## Ag2Zn4Al5 in Pbam
r²SCAN results
unscreened plasma energy of free electrons: 6.75 eV
least unscreened plasma energy over polarisations: 5.22 eV
lowest plasmon: 13.96 eV
plasmonic quality −ε1/ε2 at 633 nm: 1.6
sunlight absorbed by an opaque piece: 15 %
daylight through a 10 nm film: 13 %

## Zr6RhAu in Pm-3
r²SCAN results
unscreened plasma energy of free electrons: 3.76 eV
lowest plasmon: 16.01 eV
plasmonic quality −ε1/ε2 at 633 nm: 0.36
sunlight absorbed by an opaque piece: 33 %
daylight through a 10 nm film: 17 %
mean interband ε2 from 800 to 2500 nm: 54